Simulation summary

inward diffusion of B at the Ni-terminated δ-Ni2Si(100) surface, axes b < a < c, 1.9 B atoms/nm², from its most stable site up to 2.15 Å deep to that 2.15 to 4.3 Å deep / r2SCAN+rVV10 + harmonic transition-state theory on rescaled rev-vdW-DF2 geometries and vibrations (remark: not checked against measurements; a whole plane shifted sideways, so it may depend on the slab's size) / log10 of the rate constant in s⁻¹ (200 °C) -12.8 / log10 of the rate constant in s⁻¹ (300 °C) -8.3 / log10 of the rate constant in s⁻¹ (400 °C) -5.2
inward diffusion of N at the ferromagnetic Ni(111) surface, the most weakly bound atom of an adsorbed layer of 4.2 N atoms/nm² (2 per cell), with the others left on the surface, from its most stable site on the surface to that up to 2.15 Å deep / r2SCAN+rVV10 + harmonic transition-state theory on rescaled rev-vdW-DF2 geometries and vibrations (remark: not checked against measurements; the saddle leads to a state with another adatom moved) / log10 of the rate constant in s⁻¹ (200 °C) 1.5 / log10 of the rate constant in s⁻¹ (300 °C) 3.6 / log10 of the rate constant in s⁻¹ (400 °C) 5.0
outward diffusion of S at the Si-terminated PtSi(011) surface, axes b < a < c, 1.3 S atoms/nm², from its most stable site up to 2.37 Å deep to that on the surface / RPBE + harmonic transition-state theory on rescaled rev-vdW-DF2 geometries and vibrations (remark: not checked against measurements; a host atom moved far off its site; metastable, as a structure with a displaced host atom lies lower; the saddle leads to a state with a displaced host atom) / log10 of the rate constant in s⁻¹ (200 °C) 12.3 / log10 of the rate constant in s⁻¹ (300 °C) 12.4 / log10 of the rate constant in s⁻¹ (400 °C) 12.5
S penetration into Nb(110), S areal density 1.6 nm⁻², initial state: most stable surface site, final state: most stable subsurface site no deeper than 2.15 Å / r2SCAN+rVV10 + harmonic transition-state theory on rescaled rev-vdW-DF2 geometries and vibrations (remark: not checked against measurements) / log10 of the rate constant in s⁻¹ (200 °C) -16.3 / log10 of the rate constant in s⁻¹ (300 °C) -11.3 / log10 of the rate constant in s⁻¹ (400 °C) -7.8
out-diffusion of fluorine at the Al-terminated (001) surface of θ-CuAl₂, adsorbed fluorine at 9.6 atoms per nm² (7 per cell), only the most loosely bound atom below the surface, moving from its most favorable site between 2.15 and 5 Å deep to the most favorable one at most 2.15 Å deep / BEEF-vdW + harmonic transition-state theory on rescaled rev-vdW-DF2 geometries and vibrations (remark: not checked against measurements; the layer reconstructs the surface, and other reconstructions may be lower; a whole plane shifted sideways, so it may depend on the slab's size; the saddle leads to a state with a displaced host atom) / log10 of the rate constant in s⁻¹ (200 °C) 8.4 / log10 of the rate constant in s⁻¹ (300 °C) 9.1 / log10 of the rate constant in s⁻¹ (400 °C) 9.7
C diffusion toward the surface at the Si-terminated (011) face of RhSi in the MnP-type structure, cell convention b < a < c, C, 1.3 nm⁻², most stable site with depth d ≤ 2.15 Å → most stable site on the surface / RPBE + harmonic transition-state theory on rescaled rev-vdW-DF2 geometries and vibrations (remark: not checked against measurements; a lower route may have been missed) / log10 of the rate constant in s⁻¹ (200 °C) 7.4 / log10 of the rate constant in s⁻¹ (300 °C) 8.4 / log10 of the rate constant in s⁻¹ (400 °C) 9.2
vitreous Zn₂SiO₄, reaction Si-O + CH3OH → Si-OCH3 + H-O of one molecule with one Si-O bond, at a representative 1.66 Å Si–O bond, with the attacked Si coordinated by 4 O, and the leaving O by 2 Si and 1 Zn at 120° and 121° to that bond / transition-state theory on r2SCAN+rVV10 (remark: not checked against measurements; a learned potential made the glass; other bonds change too; may be several orders of magnitude too high; the search is unsure in glasses with a metal; includes the molecule's move from another atom, where it may react more easily; a higher saddle may lie on the way; no tunnelling or back reaction) / log10 of the rate constant in s⁻¹ (once the molecule is beside the bond, 25 °C) 1.3
near-surface O diffusion into the Si-terminated IrSi(011) slab, b < a < c setting, least strongly bound atom of a 10.2 nm⁻² O adlayer (8/cell), the rest staying adsorbed, lowest-energy surface site → lowest-energy site ≤ 2.15 Å deep / r2SCAN+rVV10 + harmonic transition-state theory on rescaled rev-vdW-DF2 geometries and vibrations (remark: not checked against measurements; the layer reconstructs the surface, and other reconstructions may be lower; a whole plane shifted sideways, so it may depend on the slab's size; the highest saddle may be that of a move along the surface; the saddle leads to a state with a displaced host atom) / log10 of the rate constant in s⁻¹ (200 °C) -19.0 / log10 of the rate constant in s⁻¹ (300 °C) -13.4 / log10 of the rate constant in s⁻¹ (400 °C) -9.5